Crystal; Space group; System; Theory; Remark; Near-Fermi-level density of states (DOS, window half-width ≈ 0.4 eV) [states/eV per atom]
In4NSb3; Amm2; Si-on-Sb substitution (site 2 of 2), with 16.7% silicon; revPBE; -; 0.337
Co3NiSi8; Pm-3m; Fe-on-Co substitution, 1 of 6 replaced; PBEsol; -; 0.312
Hf4CN3; Pm-3m; P-on-C substitution, with 25% phosphorus; PBE; doubtful: the k-mesh, or the interpolation on it, may be too coarse; 0.298
BiMoN3; -; C-on-N substitution (1-fold site) in a sheet, with 16.7% carbon; PBE; doubtful; 0.638
PtNiGe2; Pmn21; (100) surface, 7.2 Å film; PBEsol; -; 0.505
NbMoV8Si6; I-42m; -; revTPSS; -; 0.711
Si4Ge3C; P-43m; -; revTPSS; -; 0.109
NbWMo2S8; Pmm2; neutral S vacancy (site 1 of 4), calculated in a cell of 24 atoms; PBE+D3(BJ); -; 0.325